YPdAl5 (space group P4/mmm); r2SCAN; formation energy per atom: -0.6 eV atom⁻¹
Ti2NbPt3 (space group Amm2); PET-OMat-S (machine-learned potential); formation energy per atom: -0.5 eV atom⁻¹
trigonal ordered Hf₀.₅Zr₀.₅Fe₂ (space group P-3m1); PBEsol; formation energy per atom: -0.3 eV atom⁻¹
Sc6CN2 (space group C2/m); MACE-MPA-0 (machine-learned potential); formation energy per atom: -1.0 eV atom⁻¹
triclinic C₁₀H₆F₂AuI₄N₂ (space group P-1); HSE06+D3(BJ); formation energy per atom: 0.0 eV atom⁻¹
In3Al2N3As2 (space group Cm); vdW-DF3-opt2 (remark: doubtful: it includes the strain energy of another functional's geometry); formation energy per atom: -0.3 eV atom⁻¹
orthorhombic Li₃BiSe₄ (space group Cmmm); PET-OMAD-S (machine-learned potential); formation energy per atom: -0.7 eV atom⁻¹
Pb2VMo2Se10 (space group P-3m1); rVV10; formation energy per atom: -0.2 eV atom⁻¹
tetragonal Pr₂HfN₂S₂ (space group I4/mmm); PBEsol; formation energy per atom: -1.9 eV atom⁻¹
tetragonal Ba₂CdIn₇ (space group P-4m2); mBEEF; formation energy per atom: -0.5 eV atom⁻¹
tetragonal ScMnPd₂ (space group P4/mmm); PBEsol; formation energy per atom: -0.6 eV atom⁻¹
tetragonal La₃SnC₂ (space group I4/mmm); AM05; formation energy per atom: -0.1 eV atom⁻¹
orthorhombic ScAgAlSn (space group Pmmm); SevenNet-l3i5 (machine-learned potential); formation energy per atom: -0.4 eV atom⁻¹
tetragonal YAu₂GaAl (space group P4/nmm); LAK; formation energy per atom: -0.6 eV atom⁻¹
monoclinic Ag₇In₃ (space group C2/m); SevenNet-0 (machine-learned potential); formation energy per atom: 0.0 eV atom⁻¹
Mo2CoAg (space group Pmm2); PBEsol; formation energy per atom: 0.4 eV atom⁻¹
trigonal SnRe₂S₅Te (space group P3m1); rev-vdW-DF2; formation energy per atom: -0.2 eV atom⁻¹
orthorhombic W₃C (space group Pnma); PBEsol; formation energy per atom: 0.1 eV atom⁻¹
Ti6Co5Ir (space group Immm); MACE-MPA-0 (machine-learned potential); formation energy per atom: -0.5 eV atom⁻¹
monoclinic C₁₀H₄I₂N₄S₄ (space group P2₁/c); r²SCAN+D3(BJ) (remark: doubtful: it relaxed to a cell whose proportions differ from the given one's by over 8%); formation energy per atom: 0.1 eV atom⁻¹
triclinic ScNb₂O₆ (space group P-1); PBEsol; formation energy per atom: -3.0 eV atom⁻¹
TeO2 (space group P-421m); rev-vdW-DF2; formation energy per atom: -1.1 eV atom⁻¹ [lab value: TeO2 (P41212): formation enthalpy = -324.8 kJ/mol, or -1.122 eV/atom]
trigonal Re₂SSeTe₂ (space group P3m1); r²SCAN+rVV10; formation energy per atom: 0.0 eV atom⁻¹
tetragonal Zr₂GeP₃ (space group P-4m2); LDA (remark: doubtful: it includes the strain energy of another functional's geometry); formation energy per atom: -1.0 eV atom⁻¹